DFT results

According to EV93, Ba2RuH6 (space group Fm-3m, No. 225) has a calculated smallest direct gap of 2.435 eV.

At the AM05 level, Ca2Mg2AsS2Cl (space group Imm2) shows a calculated smallest direct gap of 1.870 eV.

According to vdW-DF3-opt2, RbKCa2P2 (space group P4mm, No. 99) (same cell size and shape as RbKCa2As2) has a calculated smallest direct gap of 1.450 eV.

At the DFT-r2SCAN level, Zn2AgInTe4 (space group I-42m, No. 121) shows a calculated smallest direct gap of 1.041 eV.

According to CAM-B3LYP, In3PSb2 (space group Pmm2, No. 25) (remark: doubtful) has a calculated smallest direct gap of 2.245 eV.

According to HSE12s, AlGaAsSb (space group R3m) has a calculated smallest direct gap of 0.227 eV.

According to vdW-DF-C09, MgZn2AsClI2 (space group Pm, No. 6) has a calculated smallest direct gap of 1.746 eV.

According to DFT-HSE06, ZnAgGaTe3 (space group Cm, No. 8) has a calculated smallest direct gap of 0.938 eV.